crystal; case; theory; remark; result
F-terminated amorphous HfO2 (6.7 F nm⁻²); "C atom (in CHO2; bonded to H and 2 O) of reacted HCOOH (split into CHO2 (on Hf) and H (on O)), 0.84 nm⁻² coverage"; PBEsol ΔSCF on r2SCAN+rVV10 geometries; "its lab check passed, but had no case like this; one small patch, and a learned potential made the glass; the surface is metastable, as it has a lower form; other products may be lower; less sure, as electrons probably drifted into a level that the hole pulls down"; C 1s binding energy (referenced to the vacuum level of the adsorbate-free surface, calibrated to one measured line) 293.91 eV
α-cristobalite SiO2(101) surface with 4.9 single silanol groups per nm²; "C atom (in C5H12CuNO; bonded to 3 H and N; 1.3 Å above the adsorbate-free surface's top heavy atom) of the adsorbed product of the step O-H* + Cu(dmap)2 → O-Cu(dmap)* + Hdmap (dmap = 1-dimethylamino-2-propoxo), 0.61 nm⁻² coverage"; r2SCAN ΔSCF on r2SCAN+rVV10 geometries; "its lab check passed, but had no case like this; the product may have lower forms"; C 1s binding energy (referenced to the vacuum level of the adsorbate-free surface, calibrated to one measured line) 291.73 eV
uncovered (110) face of molybdenum; "C atom (in C4H11NSi; bonded to 3 H and C) of reacted SiH3(NEt2) (split into C4H11NSi (on Mo) and 2 × H (on Mo)), 0.89 nm⁻² coverage"; r2SCAN ΔSCF on r2SCAN+rVV10 geometries; "its lab check passed, but had no case like this; other products may be lower; the hole is probably overscreened in this small cell; a charge-transfer final state, so the main line may lie higher"; binding energy of the C 1s photoemission line (zero at the Fermi level, calibrated using one measured line) 285.61 eV
am-Al2O3 with a surface OH concentration of 7.2 per nm²; "C atom (in C11H24N3Zr; bonded to 3 H and N; one of 6 alike) of reacted ZrCp(NMe2)3 (turned into C11H24N3Zr (with H from the slab, on O)), 0.45 nm⁻² coverage"; r2SCAN ΔSCF on r2SCAN+rVV10 geometries; "its lab check passed, but had no case like this; one small patch, and a learned potential made the glass; the surface is metastable, as it has a lower form; other products may be lower"; C 1s binding energy (referenced to the vacuum level of the adsorbate-free surface, calibrated to one measured line) 290.82 eV